First-principles data

crystal & system & method & remark & result \\
\hline
amorphous Al2O3 with 7.2 OH/nm² & reaction SiMe2Cl2 → SiMe2Cl* + Cl* (with one of the surface's OH pulled off it and onto the Si in the product's settled form, so that the unit has no bond to the surface; SiMe2Cl2 = dichlorodimethylsilane), 1.11 nm² cell & optB88-vdW//r2SCAN+rVV10 & not checked against measurements; a product has no bond to the surface, and might desorb; one patch of a glass that a learned potential made; the slab has a lower form & ΔE_rxn (separated reactants → adsorbed products, surface annealed) -1.42 eV \\
bare W(110) & MoF6 adsorbed on a full inhibitor layer of butanal (bound by butanal → C4H7O* + ½ H2; 4.0 per nm²), 1.48 nm² cell & r2SCAN+rVV10 & the adsorbed precursor is ionized, so this holds only at about one per cell & d(F_mol···H_inh), shortest 2.22 Å; height of the precursor Mo atom above the topmost heavy atom of the undisturbed layer 0.9 Å; net molecular charge in the adsorbed state (Bader partitioning) -0.70 e \\
clean ruthenium (0001) surface & reaction HfCp2Me2 → C12H15Hf* + H* (by C-H scission; HfCp2Me2 = bis(cyclopentadienyl)dimethylhafnium) at a full inhibitor layer of bis(dimethylamino)dimethylsilane (bound by SiMe2(NMe2)2 → SiC6H17N2* + ½ H2; 1.9 per nm²), less one molecule per cell,, 1.57 nm² cell, gas at 10 Pa & transition-state theory on r2SCAN+rVV10 & not checked against measurements; with estimated vibrations & Arrhenius parameter Ea for the rate constant from the adsorbed state at 250 °C 0.49 eV; log10 of the frequency factor for reaction of the adsorbed molecule in s⁻¹ at 250 °C 13.1; lg(k/s⁻¹) for the reaction starting from the adsorbed state, 250 °C 8.4; log10 kr (reverse reaction, kr in s⁻¹) at 250 °C 4.1; log10 γ (γ = reaction probability per collision) at 250 °C 0.0 \\
bare TiN(100) & reaction [C4H9S]* + TiBr4 → Br* + [C4H9S]TiBr3 at a full inhibitor layer of butanethiol (bound by BuSH → C4H9S* + ½ H2; 5.6 per nm²), 1.78 nm² cell & rev-vdW-DF2//r2SCAN+rVV10 & not checked against measurements; a higher saddle may lie on the way; from a constrained structure, not a true saddle; the reference layer relaxed to a lower form; the top may be a constrained point on the way into the layer & TS energy relative to separated reactants 2.86 eV \\
amorphous HfO2 with 6.7 OH/nm² & reaction Ge2H6 → Ge2H5* + H* (with the H going to the surface's O), 1.19 nm² cell & ωB97M-V//r2SCAN+rVV10 & not checked against measurements; one patch of a glass that a learned potential made; other bonds change too & ΔE_rxn (separated reactants → adsorbed products, surface annealed) -0.28 eV \\
hydroxylated monoclinic ZrO2(-111) with 4.5 bridging OH nm⁻² & reaction O-H* + MoO2(acac)2 → O-MoO2(acac)* + Hacac (MoO2(acac)2 = bis(acetylacetonato)dioxomolybdenum), 1.33 nm² cell, gas at 10 Pa & transition-state theory on optB88-vdW//r2SCAN+rVV10 & r2SCAN+rVV10 missed its lab check on sticking probabilities; with estimated vibrations & log10 kr (reverse reaction, kr in s⁻¹) at 250 °C -2.0; log10 γ (γ = reaction probability per collision) at 250 °C 0.0 \\
clean copper (100) surface & tetrakis(dimethylamido)hafnium adsorbed on a full inhibitor layer of butanethiol (bound by BuSH → C4H9S* + ½ H2; 5.9 per nm²), less one molecule per cell,, 1.01 nm² cell & rev-vdW-DF2//r2SCAN+rVV10 & not checked against measurements; the reference layer relaxed to a lower form & E_ads of the molecule (negative = bound) -0.61 eV \\
amorphous Si3N4 with 4.3 NH2 and 4.3 NH per nm² & reaction [C8H18O3P]* + Ru(tmm)(CO)3 → [C8H18O3P]Ru(tmm)(CO)2* + CO (Ru(tmm)(CO)3 = tricarbonyl(trimethylenemethane)ruthenium) at a full inhibitor layer of octylphosphonic acid (bound by OctPO3H2 + NH2* → PC8H18O3* + NH3; 4.3 per nm²), less one molecule per cell,, 1.16 nm² cell, gas at 10 Pa & transition-state theory on ωB97M-V//r2SCAN+rVV10 & not checked against measurements; a lower path may exist; a structure isn't fully relaxed; energies may be too low, as the slab itself rearranged; from a constrained structure, not a true saddle; its edge-sharing tetrahedra may be unusually reactive; one patch of a glass that a learned potential made; the final products' energy is unknown; the reference layer relaxed to a lower form; the slab has a lower form; with estimated vibrations & log10 of the net rate per site in s⁻¹ at 150 °C, ignoring competing reactions -50.5; log10 of the net rate per site in s⁻¹ at 250 °C, ignoring competing reactions -40.9; log10 of the net rate per site in s⁻¹ at 350 °C, ignoring competing reactions -34.3 \\
methylated amorphous SiO2 (a model of SiOCH), with 2.8 Si-CH3 and 1.4 OH per nm² & reaction Ru(tmm)(CO)3 → Ru(tmm)(CO)2* + CO (Ru(tmm)(CO)3 = tricarbonyl(trimethylenemethane)ruthenium) at a full inhibitor layer of bis(dimethylamino)dimethylsilane (bound by SiMe2(NMe2)2 + H* → SiC4H12N* + C2H7N; 0.7 per nm²), 1.45 nm² cell, gas at 10 Pa & transition-state theory on optB88-vdW//r2SCAN+rVV10 & not checked against measurements; a spectator ligand has slipped on or left its metal; from a constrained structure, not a true saddle; one patch of a glass that a learned potential made; the constraint may raise the top; the slab may have a lower form; the true top may be higher; with estimated vibrations & lg(k/s⁻¹) for the reaction starting from the adsorbed state, 250 °C -9.4 \\
bare Rh(111) & reaction [C4H9S]* + MoO2Cl2 → Cl* + [C4H9S]MoO2Cl at a full inhibitor layer of butanethiol (bound by BuSH → C4H9S* + ½ H2; 7.0 per nm²), 0.99 nm² cell & optB88-vdW//r2SCAN+rVV10 & not checked against measurements; a lower path may exist; an inhibitor lifts off the surface, over an unknown barrier; from a constrained structure, not a true saddle; includes a rearrangement of the surface; its electronic state is in doubt; r2SCAN+rVV10's magnetism here may be an artefact & TS energy relative to separated reactants 4.48 eV; activation barrier from the adsorbed state 5.06 eV \\
NH2- and H-passivated Si(100)-(2×1) with one of each on every dimer and the NH2 groups lined up on a single side of the row & reaction [C4H9S]* + Ru(tmm)(CO)3 → [C4H9S]Ru(tmm)(CO)2* + CO (Ru(tmm)(CO)3 = tricarbonyl(trimethylenemethane)ruthenium) at a full inhibitor layer of butanethiol (bound by BuSH + NH2* → C4H9S* + NH3; 3.4 per nm²), 1.18 nm² cell & rev-vdW-DF2//r2SCAN+rVV10 & not checked against measurements; a spectator ligand has slipped on or left its metal; an unconfirmed saddle & TS energy relative to separated reactants 1.73 eV; activation barrier from the adsorbed state 2.14 eV \\
bare Co(0001) & reaction RuCpEt(CO)2 → Ru(C5H5)Et(CO)* + CO* (RuCpEt(CO)2 = dicarbonyl(cyclopentadienyl)(ethyl)ruthenium), 0.84 nm² cell & rev-vdW-DF2//r2SCAN+rVV10 & not checked against measurements & ΔE_rxn (separated reactants → adsorbed products, surface annealed) -2.48 eV \\